Simulation summary

rev-vdW-DF2//r2SCAN+rVV10 run on Si(100)-(2×1) passivated with one Cl per dimer atom (two per dimer), etch step (*Ge)2(*SiCl)SiCl + Cl(g) → (*Ge)2SiCl2 + *SiCl• (Cl• breaking the Si-Si dimer bond; Ge in place of two of the site's Si neighbours), simulation cell with a 1.18 nm² cross-section parallel to the surface (remark: r2SCAN+rVV10 missed its lab check on barriers; a structure isn't fully relaxed; its electronic state is in doubt; other bonds change too; semilocal DFT tends to lower or remove radicals' barriers; the etchant has already bound at the start; the path was followed in a higher electronic state; the saddle may be that of another motion) finished: energy barrier referenced to an intermediate = 0.16 eV, effective barrier, defined as the largest rise from any state to a later state = 0.16 eV
RPBE//r2SCAN+rVV10 run on amorphous SiO2 with a surface OH concentration of 4.1 × 10¹⁴ cm⁻², etch step (*O)SiF3 + H2S(g) → *OH + SiF3(SH)(g) (H2S breaking the last Si-O back bond; once the site has reacted with 2 HF), at the Si atom initially coordinated to three F at 1.56, 1.57 and 1.57 Å and one O at 1.60 Å, breaking the 1.60 Å bond, 1.45 nm² supercell (remark: r2SCAN+rVV10 missed its lab check on barriers; one patch of a glass that a learned potential made; one site of one small amorphous model; the surface is metastable, as it has a lower form) finished: activation energy E_a with respect to the adsorbed reactant state = 1.61 eV, transition-state energy relative to the separated reactants = 1.49 eV, reverse barrier height measured from the adsorbed product state = 0.90 eV